Relaxed structures from a DFT study of Sc on B's site in BAs (F-43m)

They can include metastable forms, forms that only their symmetry keeps from distorting, and reference structures, such as a clean host or a free molecule. Many lattices were held, and may come from another functional. Learned potentials proposed many of the starting structures, and made any amorphous part.

A supercell with the defect (108 As, 107 B and 1 Sc atoms), relaxed in r2SCAN:
216
Lattice="0 14.3535 0 -14.3535 0 0 0 0 14.3535" pbc="T T T"
B -7.18 2.392 0.003
B -2.503 2.482 0.016
B -9.553 4.8 0.011
B -4.825 4.825 0.003
B -0.018 4.793 0.018
B -11.961 7.173 0.003
B -7.169 7.185 0.004
B -2.396 7.183 0.002
B -9.528 9.528 0.003
B -4.773 9.581 -0.001
B -11.871 11.85 0.015
B -7.171 11.958 0.002
B -9.56 14.336 0.018
B -11.932 2.421 0.072
As -1.084 13.27 1.084
As -8.368 1.193 1.205
As -3.602 1.203 1.202
As -10.737 3.617 1.217
As -5.989 3.596 1.199
As -1.21 3.597 1.21
As -13.16 5.986 1.205
As -8.361 5.992 1.202
As -3.596 5.992 1.199
As -10.758 8.365 1.199
As -5.97 8.383 1.194
As -1.194 8.377 1.194
As -13.151 10.752 1.202
As -8.362 10.757 1.199
As -3.564 10.789 1.18
As -10.757 13.144 1.21
As -5.977 13.159 1.194
As -12.994 1.359 1.541
B -2.352 0.004 2.352
B -9.555 2.392 2.408
B -4.793 2.397 2.396
B -11.962 4.798 2.408
B -7.175 4.79 2.398
B -2.399 4.796 2.399
B -9.563 7.178 2.398
B -4.781 7.19 2.395
B -0.002 7.183 2.396
B -11.956 9.561 2.396
B -7.164 9.573 2.395
B -2.383 9.585 2.383
B -14.349 12.002 2.352
B -9.557 11.954 2.399
B -4.768 11.97 2.383
B -7.171 14.351 2.396
B -0.016 2.482 2.503
B -11.871 14.338 2.503
As -5.981 1.198 3.592
As -1.202 1.203 3.602
As -8.368 3.595 3.598
As -3.592 3.591 3.592
As -10.759 5.986 3.598
As -5.978 5.987 3.589
As -1.199 5.992 3.596
As -13.155 8.372 3.592
As -8.366 8.376 3.589
As -3.582 8.388 3.582
As -10.763 10.762 3.592
As -5.965 10.771 3.582
As -1.18 10.789 3.564
As -13.151 13.151 3.602
As -8.362 13.155 3.596
As -3.564 13.173 3.564
As -10.703 1.193 3.656
As -13.161 3.651 3.656
B -14.348 0.005 4.788
B -4.773 0.001 4.773
B -11.955 2.399 4.803
B -7.174 2.394 4.791
B -2.396 2.397 4.793
B -9.567 4.786 4.792
B -4.785 4.79 4.785
B -0.003 4.825 4.825
B -11.96 7.179 4.791
B -7.174 7.18 4.786
B -2.395 7.19 4.781
B -9.563 9.568 4.785
B -4.779 9.575 4.779
B 0.001 9.581 4.773
B -11.956 11.958 4.793
B -7.164 11.959 4.781
B -2.383 11.97 4.768
B -9.528 14.35 4.825
As -13.157 1.197 5.988
As -8.356 1.194 6.001
As -3.592 1.198 5.981
As -10.762 3.592 5.993
As -5.981 3.593 5.981
As -1.199 3.596 5.989
As -13.159 5.997 6.001
As -8.371 5.983 5.983
As -3.589 5.987 5.977
As -10.761 8.372 5.981
As -5.977 8.376 5.977
As -1.194 8.383 5.97
As -13.155 10.761 5.981
As -8.366 10.764 5.977
As -3.582 10.771 5.965
As -10.758 13.154 5.989
As -5.97 13.16 5.97
As -1.194 13.159 5.977
B -9.569 2.392 7.186
B -4.791 2.394 7.174
B -0.003 2.392 7.18
B -11.962 4.784 7.186
B -7.179 4.785 7.179
B -2.398 4.79 7.175
B -9.568 7.175 7.179
B -4.786 7.18 7.174
B -0.004 7.185 7.169
B -11.96 9.562 7.174
B -7.174 9.568 7.174
B -2.395 9.573 7.164
B -9.563 11.955 7.175
B -4.781 11.959 7.164
B -0.002 11.958 7.171
B -7.169 14.35 7.169
B -11.961 14.35 7.18
B -2.396 14.351 7.171
As -10.768 1.188 8.379
As -6.001 1.194 8.356
As -1.205 1.193 8.368
As -13.165 3.586 8.379
As -8.377 3.588 8.377
As -3.598 3.595 8.367
As -10.765 5.976 8.377
As -5.983 5.983 8.371
As -1.202 5.992 8.361
As -13.159 8.352 8.356
As -8.371 8.37 8.371
As -3.589 8.376 8.366
As -10.759 10.756 8.367
As -5.978 10.764 8.366
As -1.199 10.757 8.362
As -13.16 13.149 8.368
As -8.361 13.152 8.361
As -3.597 13.155 8.362
B -0.003 9.528 9.528
B -4.825 14.35 9.528
B -11.968 2.385 9.582
B -7.186 2.392 9.569
B -2.408 2.392 9.555
B -9.574 4.779 9.574
B -4.792 4.786 9.567
B -0.011 4.8 9.553
B -11.962 7.167 9.569
B -7.179 7.175 9.568
B -2.398 7.178 9.563
B -9.567 9.562 9.567
B -4.785 9.568 9.563
B -11.962 11.946 9.555
B -7.175 11.955 9.563
B -2.399 11.954 9.557
B -9.553 14.343 9.553
B -0.018 14.336 9.56
As -3.656 1.193 10.703
As -1.217 3.617 10.737
As -13.161 10.698 10.702
As -10.737 13.137 10.737
As -13.185 1.168 10.765
As -8.379 1.188 10.768
As -10.775 3.578 10.775
As -5.993 3.592 10.762
As -13.165 5.974 10.768
As -8.377 5.976 10.765
As -3.598 5.986 10.759
As -10.762 8.361 10.762
As -5.981 8.372 10.761
As -1.199 8.365 10.758
As -8.367 10.756 10.759
As -3.592 10.762 10.763
As -1.21 13.144 10.757
As -5.989 13.154 10.758
B -0.072 2.421 11.932
B -0.016 11.85 11.871
B -11.932 14.281 11.932
B -2.503 14.338 11.871
B -9.582 2.385 11.968
B -4.803 2.399 11.955
B -11.968 4.771 11.968
B -7.186 4.784 11.962
B -2.408 4.798 11.962
B -9.569 7.167 11.962
B -4.791 7.179 11.96
B -0.003 7.173 11.961
B -11.955 9.55 11.955
B -7.174 9.562 11.96
B -2.396 9.56 11.956
B -9.555 11.946 11.962
B -4.793 11.958 11.956
B -7.18 14.35 11.961
As -1.541 1.359 12.995
As -12.995 12.813 12.994
As -10.765 1.168 13.185
As -5.988 1.197 13.157
As -13.185 3.588 13.185
As -8.379 3.586 13.165
As -3.656 3.651 13.161
As -10.768 5.974 13.165
As -6.002 5.997 13.159
As -1.205 5.986 13.16
As -13.157 8.366 13.157
As -8.356 8.352 13.159
As -3.592 8.372 13.155
As -10.703 10.698 13.161
As -5.981 10.761 13.155
As -1.202 10.752 13.151
As -8.368 13.149 13.16
As -3.602 13.151 13.151
Sc -13.759 0.594 13.76
B -4.788 0.005 14.348
B -14.348 9.565 14.348
B -2.352 12.002 14.349
